r2SCAN meta-GGA run on rhombohedral CoPt₂NiSi₂ [R3m, rhombohedral] finished: ΔEf = -0.5 eV/atom
AM05 run on hexagonal NbC [P6₃/mmc, hexagonal] (remark: doubtful: it includes the strain energy of another functional's geometry) finished: ΔEf = -0.5 eV/atom; vs observed: NbC (cubic, Fm-3m): formation enthalpy -33.6 kcal/mol
GGA-PBEsol run on rhombohedral Fe₂ScIn₃S₈ [R3̄m, rhombohedral] (remark: doubtful: it includes the strain energy of another functional's geometry) finished: ΔEf = -0.7 eV/atom
optB86b-vdW run on hexagonal MoP [P6̄m2, hexagonal] (remark: doubtful: it includes the strain energy of another functional's geometry) finished: ΔEf = -0.7 eV/atom